{"formula": "interface-adjacent H interstitial in the Al₂O₃/Al₀.₂₅Ga₀.₇₅N(0001) heterostructure", "case": "z = 2.4 Å into the a-Al₂O₃ from interface 1, Al₀.₂₅Ga₀.₇₅N Ga face (0001) against amorphous Al₂O₃, coordination 1 O (q = +1) and 3 Al (q = -1)", "xc": "HISS", "remark": "one site in one model; shallow levels aren't counted; its depth differs with its charge", "stable charge with the Fermi level at the VBM of Al0.25Ga0.75N [e]": 1, "stable charge with the Fermi level at the CBM of Al0.25Ga0.75N [e]": -1}
{"formula": "Si dangling bond back-bonded to three N atoms near the interface of Si₃N₄ on the polar faces of Al₀.₂₅Ga₀.₇₅N", "case": "Si₃N₄/Al₀.₂₅Ga₀.₇₅N interface #2 (N-polar, (0001̄)), 5.1 Å on the amorphous Si₃N₄ side", "xc": "hybrid DFT (HSE06)", "remark": "one site in one model; shallow levels aren't counted", "stable charge with the Fermi level at the VBM of Al0.25Ga0.75N [e]": 1, "stable charge with the Fermi level at the CBM of Al0.25Ga0.75N [e]": -1}